[HSE06 on r2SCAN geometries] amorphous GaZnO_x (Ga/Zn = 2/1), O atom (bonded to 2 Ga and 1 Zn at 1.87 to 1.99 Å), defect-free, melt-quenched sample 8 (remark: such values missed their lab check; a learned potential made the glass): quadrupole coupling C_Q of ¹⁷O = 4.66 MHz